When a single Bi impurity in OSG (SiCOH) with a CH3/Si ratio of 1 (charge +1, Fermi level at mid-gap, mean over cells' lowest sites) is calculated with PBEsol on r²SCAN geometries (remark: not checked against measurements; the glass is a bond-switching model), the solution energy relative to bulk Bi is 3.06 eV and the E_sol (ref. free Bi atom) is 0.15 eV.
When one Ba interstitial in carbon-doped oxide (SiCOH) with one in four bridges being CH2 (charge +2, Fermi level at mid-gap, mean over cells' lowest sites) is calculated with DFT-r2SCAN (remark: not checked against measurements; the glass is a bond-switching model), the solution energy relative to bulk Ba is -1.25 eV and the E_sol (ref. free Ba atom) is -3.26 eV.
We ran r²SCAN+rVV10 on r²SCAN geometries on Sr interstitial in a-Al2O3 (charge 0, mean over cells' lowest sites) (remark: not checked against measurements; a learned potential made the glass; charge or spin leaves the guest in some cells; the glass settled further in some cells) and found that its solution energy relative to bulk Sr is 0.07 eV and its E_sol (ref. free Sr atom) is -1.90 eV.
When Ru interstitial in a-Pd80Si20 (relaxed from the largest voids, mean over sites) is calculated with RPBE on r²SCAN geometries (remark: not checked against measurements; a learned potential made the glass), the solution energy relative to bulk Ru is 1.49 eV.
When an extra Y atom in amorphous Si4O5N2 (charge 0, mean over cells' lowest sites) is calculated with PBEsol on r²SCAN geometries (remark: not checked against measurements; a learned potential made the glass; an electronic state is unsure), the solution energy relative to bulk Y is -1.63 eV and the E_sol (ref. free Y atom) is -6.24 eV.
When Cu interstitial in a-Si4O5N2 (charge +1, Fermi level at mid-gap, mean over cells' lowest sites) is calculated with DFT-r2SCAN (remark: not checked against measurements; a learned potential made the glass), the solution energy relative to bulk Cu is 1.42 eV and the E_sol (ref. free Cu atom) is -2.48 eV.
We ran PBEsol on r²SCAN geometries on an Al_Nb center in Nb4N3 (I4/mmm, tetragonal) (the lowest of the inequivalent sites, rich limits set by the pure elements or spontaneous vacancies, ignoring other compounds) (remark: not checked against measurements) and found that its solution energy of Al under Nb-rich conditions, relative to bulk Al is 0.95 eV and its solution energy of Al under N-rich conditions, relative to bulk Al is -1.09 eV.
We ran RPBE on r²SCAN geometries on a Na_Al center in Al3Sc (Pm-3m, cubic) (rich limits set by the pure elements or spontaneous vacancies, ignoring other compounds) (remark: not checked against measurements) and found that its solution energy of Na under Al-rich conditions, relative to bulk Na is 1.70 eV and its solution energy of Na under Sc-rich conditions, relative to bulk Na is 1.11 eV.
We ran HSE06 on r²SCAN geometries on an extra Al atom in amorphous MgAl2O4 (charge +1, Fermi level at mid-gap, mean over cells' lowest sites) (remark: not checked against measurements; a learned potential made the glass) and found that its E_sol (ref. free Al atom) is -2.94 eV.
When one CO2 molecule in densified form of amorphous SiO2 (at one cell's lowest site, centred 2.01 Å from the nearest atom of the undisturbed glass, closest contact C to O 2.47 Å) is calculated with r²SCAN+rVV10 (remark: not checked against measurements; the glass is a bond-switching model), the E_sol (vs. free gas, < 0 if bound) is 0.20 eV and the ZPE correction to the solution energy is 0.05 eV.
We ran PBEsol on r²SCAN geometries on Na interstitial in a-Si4O5N2 (charge +1, Fermi level at mid-gap, mean over cells' lowest sites) (remark: not checked against measurements; a learned potential made the glass) and found that its solution energy relative to bulk Na is -1.39 eV and its E_sol (ref. free Na atom) is -2.54 eV.
When Sb interstitial in a-Si2N2O (charge +3, Fermi level at mid-gap, mean over cells' lowest sites) is calculated with DFT-r2SCAN (remark: not checked against measurements; a learned potential made the glass; the guest binds to a flaw of the glass in some cells), the solution energy relative to bulk Sb is 6.07 eV and the E_sol (ref. free Sb atom) is 3.53 eV.